Within r²SCAN, Ca3V2O8 in C2/m, no. 12 (remark: without LO-TO splitting) is found to have a top zone-centre optical mode of 932 cm^-1.